Computed values

Formula & Symmetry & System & Functional & W_ad on Co(0001) (MLIP energies and geometry, not DFT-relaxed) [J/m2] & Wetting ratio W_ad/2γ with Co(0001) (ML potential at its own optimized geometry, not DFT-optimized) & Interfacial energy γ_int against Co(0001) computed and optimized with a machine learning interatomic potential without DFT optimization [J/m2] \\
\hline
orthorhombic Nb2N3 & #62 & partner: Co(0001) & a learned potential, on a structure that it relaxed and DFT didn't & 3.29 & 0.66 & 1.43 \\